Computed values

H2O adsorbed on Ru(0001) already carrying 6.9 Cl adatoms per square nanometre, slab area 1.02 × 10⁻¹⁴ cm² per cell by rev-vdW-DF2 (remark: this method missed its lab check on clean surfaces) → ΔE_ads (negative for stable adsorption) -0.73 eV, coverage-induced change in adsorption energy from the clean surface (positive if weaker) -0.12 eV
Al(CH3)Cl2* on Al/Cu-terminated η2-CuAl(001), Miller indices in the b < c < a setting by rev-vdW-DF2 (remark: this method missed its lab check) → ΔE_ads (negative for stable adsorption) -2.06 eV, formation energy relative to Al(s), CH4(g), HCl(g) and H2(g) -3.59 eV
Ta(NMe2)5 adsorbed on fluorinated wurtzite ZnO(10-10), with 11.9 F per nm², undissociated, 0.50 molecules/nm² by rev-vdW-DF2//r2SCAN+rVV10 (remark: not checked against measurements; the gap nearly closes, so it's sensitive to the cell and method; the surface is metastable, as it has a lower form; a bond of the surface opens) → binding energy to the surface (negative if bound) -1.91 eV
bis(trimethylsilyl)amine adsorbed on the bare (111) surface of Al, undissociated, 0.91 molecules/nm² by rev-vdW-DF2 (remark: the same calculation in r2SCAN+rVV10 missed its lab check) → binding energy to the surface (negative if bound) -0.58 eV
Ni(acac)2 adsorbed on Ni/Si-terminated NiSi(111) precovered with 2.6 H per nm², 1.54 nm² cell, acac: acetylacetonate by rev-vdW-DF2 (remark: this method missed its lab check on clean surfaces) → ΔE_ads (negative for stable adsorption) -2.48 eV
CH3OH on the (110) surface of molybdenum precovered with 12.5 CO species per nm², slab area 1.12 × 10⁻¹⁴ cm² per cell by RPBE//rev-vdW-DF2 (remark: the same calculation in rev-vdW-DF2 missed its lab check on clean surfaces) → ΔE_ads (negative for stable adsorption) 0.98 eV, coverage-induced change in adsorption energy from the clean surface (positive if weaker) 1.25 eV
GaMe3 adsorbed on AlN(0001), with three F for every four top Al atoms, coverage 1.00 per nm², intact by RPBE-D3//r2SCAN+rVV10 (remark: not checked against measurements; the slab has an unscreened polarization field; at best metastable, as a reacted form is lower in r2SCAN+rVV10; a bond of the surface opens) → binding energy to the surface (negative if bound) -1.90 eV
O3 on Cl- and NH-terminated β-Si3N4(0001) (6.0 and 6.0 per nm², respectively), undissociated, 0.67 molecules/nm² by RPBE-D3//r2SCAN+rVV10 (remark: not checked against measurements; at best metastable, as a reacted form is lower in r2SCAN+rVV10) → binding energy to the surface (negative if bound) -0.09 eV
hexafluorobutadiene adsorbed on fluorinated bixbyite In2O3(111), with 3.4 bridging F per nm², coverage 0.56 per nm², intact by r2SCAN+rVV10 (remark: not checked against measurements; electrons probably enter the slab's conduction band, so it's sensitive to the cell and method; a lower structure may have been missed; a bond of the surface opens) → binding energy to the surface (negative if bound) -1.89 eV
SiH2Cl2 adsorbed on bare Si(111), with adatoms and rest atoms (2×2), undissociated, 0.65 molecules/nm² by RPBE-D3//r2SCAN+rVV10 (remark: the same calculation in r2SCAN+rVV10 missed its lab check; at best metastable, as a reacted form is lower in r2SCAN+rVV10) → binding energy to the surface (negative if bound) -0.36 eV
WCl5 on fully dehydroxylated α-quartz SiO2(0001), closed by siloxane bridges, undissociated, 0.70 molecules/nm² by rev-vdW-DF2//r2SCAN+rVV10 (remark: not checked against measurements) → binding energy to the surface (negative if bound) -0.36 eV
CH3C(CH2)OH adsorbed on Pt(111) by optB88-vdW//rev-vdW-DF2 (remark: the same calculation in rev-vdW-DF2 missed its lab check) → ΔE_ads (negative for stable adsorption) -1.51 eV, E_form (ref. CH4(g), H2O(g), H2(g)) 1.80 eV